Calculated properties

At the r2SCAN+U level, A-site-ordered perovskite LaCu3Mn4O12 shows a Cu atomic magnetic moment μ(Cu) of -0.68 μB, a Mn atomic magnetic moment μ(Mn) of 2.90 μB and an O atomic magnetic moment μ(O) of -0.10 μB.
At the DFT (r2SCAN) level, Fe2MnGa (P4/mmm, tetragonal) shows a Fe atomic magnetic moment μ(Fe) of 2.67 μB, a Mn atomic magnetic moment μ(Mn) of 3.16 μB and a Ga atomic magnetic moment μ(Ga) of -0.15 μB.
According to DFT (r2SCAN), CrMn3Ni12 (P4/mmm, tetragonal) has a Cr atomic magnetic moment μ(Cr) of 2.31 μB.
At the DFT (r2SCAN) level, TiTa14W (Cmmm, orthorhombic) shows a Ti atomic magnetic moment μ(Ti) of 0.20 μB.
According to r2SCAN+rVV10, Cu2MnTe3 (P21/m) has a Mn atomic magnetic moment μ(Mn) of 3.88 μB.
According to DFT (r2SCAN), Sr2MgReO6 (C2/m, monoclinic) has a Re atomic magnetic moment μ(Re) of 0.47 μB.
At the r2SCAN+U+rVV10 level, Cd5MnCl12 (C2/m) shows a Mn atomic magnetic moment μ(Mn) of 4.51 μB.
According to r2SCAN+rVV10, KCeInSe3 (P2_1/m, monoclinic) has a Ce atomic magnetic moment μ(Ce) of 0.77 μB.